Relaxed structures from a DFT study of these cases, among others:
- the reaction HF(g) → HF(surface, split or whole) on diamond(100)-(2×1), with one H on each dimer atom, after adsorbing 1.0 HF per nm²
- the removal of one surface atom as CH2(g) on diamond(100)-(2×1), with one H on each dimer atom, after adsorbing 1.0 HF per nm²
- the removal of one surface atom as CH(g) on diamond(100)-(2×1), with one H on each dimer atom
- the reaction HF(g) → HF(surface, split or whole) on diamond(100)-(2×1), with one H on each dimer atom, after adsorbing 2.0 HF per nm²
- the removal of one surface atom as CH2(g) on diamond(100)-(2×1), with one H on each dimer atom, after adsorbing 2.0 HF per nm²
- the removal of one surface atom as CF2(g) on diamond(100)-(2×1), with one H on each dimer atom, after adsorbing 2.0 HF per nm²
- the reaction HF(g) → HF(surface, split or whole) on diamond(100)-(2×1), with one H on each dimer atom, after adsorbing 3.0 HF per nm²
- the removal of one surface atom as CH2(g) on diamond(100)-(2×1), with one H on each dimer atom, after adsorbing 3.0 HF per nm²

They can include metastable forms and reference structures, such as a clean host or a free molecule. Learned potentials proposed many of the starting structures, and made any amorphous part.

The surface at one coverage (C128F6H38), relaxed in r2SCAN+rVV10 with the first 64 atoms held:
172
Lattice="10.0616 0 0 0 10.0616 0 0 0 28" pbc="T T F"
H 0 0.053 2.001
H 2.515 0.054 2
H 5.031 0.055 2
H 7.546 0.054 2
H 0 2.539 2.028
H 2.516 2.54 2.028
H 5.031 2.541 2.029
H 7.546 2.54 2.028
H 0 5.085 2
H 2.516 5.085 2
H 5.031 5.085 2.001
H 7.546 5.085 2
H 0 7.57 2.028
H 2.517 7.57 2.029
H 5.031 7.57 2.028
H 7.544 7.57 2.029
C 0 0.473 3.012
C 2.515 0.473 3.011
C 5.031 0.474 3.012
C 7.546 0.473 3.011
C 0 2.096 3.029
C 2.515 2.097 3.029
C 5.031 2.097 3.03
C 7.546 2.097 3.029
C 0 5.504 3.012
C 2.515 5.504 3.012
C 5.031 5.504 3.012
C 7.546 5.504 3.012
C 0 7.127 3.03
C 2.516 7.127 3.03
C 5.031 7.127 3.029
C 7.546 7.127 3.03
C 1.258 0.11 3.818
C 3.773 0.11 3.818
C 6.288 0.11 3.818
C 8.804 0.11 3.818
C 1.258 2.446 3.843
C 3.773 2.446 3.844
C 6.289 2.446 3.844
C 8.804 2.446 3.843
C 1.258 5.141 3.818
C 3.773 5.141 3.819
C 6.288 5.141 3.819
C 8.804 5.141 3.818
C 1.258 7.477 3.843
C 3.774 7.477 3.843
C 6.288 7.477 3.843
C 8.804 7.477 3.843
C 1.258 3.808 4.638
C 3.773 3.808 4.638
C 6.289 3.808 4.638
C 8.804 3.808 4.638
C 1.258 8.839 4.638
C 3.773 8.839 4.638
C 6.288 8.839 4.638
C 8.804 8.839 4.638
C 1.258 1.258 4.823
C 3.773 1.258 4.823
C 6.288 1.258 4.823
C 8.804 1.258 4.823
C 1.258 6.289 4.823
C 3.773 6.289 4.824
C 6.288 6.289 4.824
C 8.804 6.289 4.823
C 0.005 3.806 5.551
C 2.52 3.807 5.555
C 5.026 3.807 5.556
C 7.541 3.807 5.551
C 2.511 8.837 5.569
C 5.035 8.836 5.571
C 7.552 8.835 5.577
C 10.056 8.835 5.578
C 0.004 1.262 5.663
C 2.52 1.262 5.668
C 5.026 1.26 5.667
C 7.542 1.262 5.664
C 2.511 6.295 5.681
C 5.035 6.294 5.682
C 7.551 6.296 5.687
C 10.057 6.295 5.687
C 0.004 2.554 6.441
C 2.52 2.555 6.447
C 5.027 2.554 6.445
C 7.542 2.555 6.441
C 7.541 0.015 6.55
C 0.005 5.024 6.546
C 7.541 5.026 6.547
C 2.5 7.587 6.484
C 5.048 7.584 6.487
C 7.565 7.582 6.513
C 10.042 7.582 6.513
C 0.005 0.016 6.55
C 2.521 0.012 6.557
C 5.026 0.011 6.557
C 2.521 5.031 6.556
C 5.025 5.032 6.556
C 1.264 2.556 7.292
C 3.774 2.554 7.301
C 6.281 2.554 7.29
C 8.804 2.556 7.282
C 3.773 7.592 7.321
C 8.804 0.036 7.446
C 8.803 5.005 7.442
C 1.211 7.59 7.376
C 6.337 7.586 7.38
C 8.804 7.584 7.443
C 1.279 0.022 7.467
C 3.773 0.009 7.489
C 6.267 0.019 7.466
C 1.281 5.018 7.464
C 3.773 5.035 7.488
C 6.265 5.026 7.465
C 1.265 1.374 8.268
C 3.772 1.366 8.282
C 6.282 1.37 8.268
C 8.803 1.379 8.253
C 1.268 3.698 8.293
C 3.771 3.704 8.307
C 6.282 3.703 8.289
C 8.802 3.696 8.275
C 1.252 6.341 8.309
C 6.291 6.35 8.314
C 8.804 6.279 8.328
C 3.779 6.396 8.297
C 3.776 8.742 8.321
C 1.251 8.792 8.339
C 6.293 8.788 8.336
C 8.803 8.855 8.357
C 2.515 1.717 9.093
C 5.032 1.716 9.088
C 7.546 1.745 9.065
C 10.06 1.747 9.065
C 2.516 3.334 9.117
C 5.032 3.326 9.084
C 7.546 3.316 9.082
C 10.06 3.319 9.079
C 5.034 6.75 9.125
C 2.514 6.765 9.065
C 2.513 8.386 9.127
C 5.035 8.385 9.134
C 0.005 6.198 9.185
C 7.54 6.195 9.184
C 0.005 8.948 9.21
C 7.538 8.941 9.207
H 0.042 5.236 9.661
H 7.497 5.229 9.651
H 0.042 9.918 9.665
H 7.5 9.908 9.669
H 7.566 6.842 10.041
H 10.028 6.864 10.023
H 2.508 1.275 10.095
H 5.04 1.318 10.107
H 7.563 1.395 10.095
H 10.044 1.398 10.096
H 7.554 3.654 10.116
H 10.049 3.657 10.116
H 2.512 3.751 10.124
H 5.018 6.318 10.125
H 7.557 8.302 10.069
H 10.042 8.324 10.087
H 5.017 8.792 10.149
H 2.535 8.753 10.158
F 5.043 3.856 10.376
F 2.553 6.196 10.401
H 1.802 6.816 11.523
F 8.747 0.282 11.916
H 8.26 9.586 12.191
F 1.301 7.2 12.251
H 9.989 6.636 12.424
F 9.082 6.32 12.488
H 8.071 7.46 12.574
F 7.475 8.207 12.552
